DFT results

We ran DFT-HSE06 on Ba2ZnAs2 (Cmc21) and found that its theoretical energy band gap is 0.70 eV.
When K2SrNpBr8 (P2/m) is calculated with DFT-HSE06, the theoretical energy band gap is 2.41 eV.